DFT results

Formula & Symmetry & System & Theory & Shortest Ar-Ta distance [Å] & Distance of Ar from the nearest ideal Ta site [Å] \\
\hline
Ta (tantalum) & Im$\bar{3}$m, #229 & Ar$_\text{i}$ center, energetically preferred site, Ar with 6 neighboring Ta & DFT (r2SCAN) & 2.27 & 1.65 \\